Simulation summary

r²SCAN gives ScAlO3 [R3c] a hole mass (harmonic mean over directions) of 1.140 m_e.
r²SCAN gives Mg3HfTi2Ir3Ga3 [Imm2] (remark: doubtful) a hole mass (harmonic mean over directions) of 0.638 m_e.
r²SCAN predicts that ordered Mg0.75Zn0.25S0.5Te0.5 [Pmm2] (remark: doubtful) has a hole mass (harmonic mean over directions) of 0.763 m_e.
TASK predicts that NaBaAgSnTeS3 [P1] has a hole mass (harmonic mean over directions) of 1.075 m_e.
PBEsol+D3(BJ) predicts that CsBeBr3 [Cmc21] has a hole mass (harmonic mean over directions) of 1.670 m_e.
r2SCAN+SOC predicts that BaSnS3 [C2/m] (remark: doubtful) has a hole mass (harmonic mean over directions) of 0.647 m_e.
r²SCAN predicts that SrTlO6I [P312] (remark: doubtful) has a hole mass (harmonic mean over directions) of 5.727 m_e.
AK13 predicts that ordered In0.4Al0.6As0.4Sb0.6 [Imm2] has a hole mass (harmonic mean over directions) of 0.241 m_e.
PBEsol gives LiSeAsS [Pm] (remark: doubtful) a hole mass (harmonic mean over directions) of 0.289 m_e.
r2SCAN+rVV10 predicts that PtSiS3 [C2/m] has a hole mass (harmonic mean over directions) of 0.997 m_e.
HSE06 gives Cd4ZnHgSe6 [Cm] a hole mass (harmonic mean over directions) of 0.247 m_e and an energy of mixing from Cd2HgSe3 and Cd2ZnSe3 in the P3m1 structure of -1.066 meV/atom.
PBEsol predicts that CsMg2Cd2P3 [P4mm] has a hole mass (harmonic mean over directions) of 0.498 m_e, a shear modulus (Hill average) of 19.96 GPa, a Young's modulus (Hill average) of 49.82 GPa, an elastic constant C11 of 88.89 GPa and an elastic constant C12 of 18.18 GPa.
optB86b-vdW gives In4Al3N7 [R3m] a hole mass (harmonic mean over directions) of 0.360 m_e.
r²SCAN gives ordered Mg0.4Zn0.6O [R3m] a hole mass (harmonic mean over directions) of 0.933 m_e.
r²SCAN predicts that Bi3SbS4O4 [Amm2] (remark: doubtful: the gap is so narrow that the bands may be inverted) has a hole mass (harmonic mean over directions) of 0.808 m_e.
PBEsol gives Li2ZnBr4 [P-42m] a hole mass (harmonic mean over directions) of 1.154 m_e, a shear modulus (Hill average) of 5.95 GPa, a Young's modulus (Hill average) of 15.70 GPa, an elastic constant C11 of 19.77 GPa and an elastic constant C12 of 8.61 GPa.
TM gives ordered Sc0.25Ga0.25Al0.5N [P2/m] a hole mass (harmonic mean over directions) of 0.506 m_e.
r²SCAN predicts that Li2InAlSe3S [P1] has a hole mass (harmonic mean over directions) of 0.687 m_e, a highest zone-centre vibration of the computed cell of 413.5 cm⁻¹ and an energy of mixing from Li2InAlSe4 and Li2InAlS4 in the I-4 structure of 2.621 meV/atom.
PBEsol predicts that MgBe3P2N6 [P1] has a hole mass (harmonic mean over directions) of 2.530 m_e, a shear modulus (Hill average) of 141.5 GPa, a Young's modulus (Hill average) of 345.1 GPa, a highest zone-centre vibration of the computed cell of 1054 cm⁻¹, an energy of mixing from Mg2PN3 and Be2PN3 in the Cmc21 structure of 37.53 meV/atom and a Poisson's ratio (Hill average) of 0.220.
mBEEF predicts that Sr2CdPbS4 [P2/m] (remark: doubtful) has a hole mass (harmonic mean over directions) of 0.625 m_e.
r²SCAN gives ordered Ba0.5Sr0.5W0.5Mo0.5O4 [I-4] a hole mass (harmonic mean over directions) of 2.733 m_e, a highest zone-centre vibration of the computed cell of 939.7 cm⁻¹ and an energy of mixing from Ba2WMoO8 and Sr2WMoO8 in the I-4 structure of 10.45 meV/atom.
r²SCAN gives InGaAlAs3 [P3m1] a hole mass (harmonic mean over directions) of 0.136 m_e.
HSE06 predicts that Cs2PbClI2Br3 [Fmm2] (remark: doubtful) has a hole mass (harmonic mean over directions) of 1.055 m_e.
PBEsol predicts that ZrSiC2 [P3m1] (remark: doubtful) has a hole mass (harmonic mean over directions) of 0.348 m_e.
r²SCAN predicts that BaCa2Br6 [P-31m] has a hole mass (harmonic mean over directions) of 2.640 m_e.
r2SCAN+D3(BJ)-ATM predicts that La2Hf2O7 [C2/m] (remark: doubtful) has a hole mass (harmonic mean over directions) of 1.807 m_e.
PBEsol predicts that NaScSeTe [I212121] has a hole mass (harmonic mean over directions) of 0.655 m_e.
HSE06 predicts that Ag2GeTe2S [Cmc21] has a hole mass (harmonic mean over directions) of 0.784 m_e and an energy of mixing from Ag2GeS3 and Ag2GeTe3 in the Cmc21 structure of 35.15 meV/atom.
r²SCAN gives ordered YOCl0.5Br0.5 [P4mm] a hole mass (harmonic mean over directions) of 0.948 m_e.
PBEsol predicts that BaPbTe2 [R-3m] has a hole mass (harmonic mean over directions) of 0.346 m_e, a shear modulus (Hill average) of 19.62 GPa, a Young's modulus (Hill average) of 50.14 GPa, an elastic constant C11 of 61.77 GPa and an elastic constant C12 of 18.34 GPa.
TASK predicts that Ga3AlBP5 [Imm2] has a hole mass (harmonic mean over directions) of 0.277 m_e.
TM gives PBiO5 [C2/c] a hole mass (harmonic mean over directions) of 2.163 m_e.